Computed values

formula; system; method; remark; result
anatase TiO2(001) hydroxylated to 4.7 terminal OH groups/nm²; N atom (bonded to H and 2 C) of intact adsorbed imidazole, surface coverage 0.78 nm⁻²; PBEsol ΔSCF on r2SCAN+rVV10 geometries; the real surface's full reconstruction is left out; N 1s core ionization energy (relative to the vacuum level of the surface with no adsorbate, calibrated using one experimental peak) 407.08 eV
conversion of one adsorbed H2O2 to 2 adsorbed OH species on the iridium (111) surface precovered by PF3 at an areal density of 2.9 per nm²; supercell area of 1.03 nm²; harmonic transition-state theory on rev-vdW-DF2; this method missed its lab check on clean surfaces' barriers; "log10 of the rate constant of the forward reaction in s⁻¹ at 200 °C 12.5; log10 of the rate constant of the forward reaction in s⁻¹ at 300 °C 12.6; log10 of the rate constant of the forward reaction in s⁻¹ at 400 °C 12.7; log10 of the reverse rate constant in s⁻¹ at 300 °C, per site at unit coverages -6.5"